Computed values

[r2SCAN] V₄C₃ in #166: B0 = 272 GPa
[PBEsol] Ba2Ni4In3Ga in P-4m2: atomic volume = 21.0 A^3/atom